Computed values

compound	case	theory	isotropic principal value of the elastic dipole (positive if it expands the crystal) (charge +1, Fermi level at the valence band top) [eV]
Si-I	interstitial Al, most stable configuration of each charge state	HSE06	7.7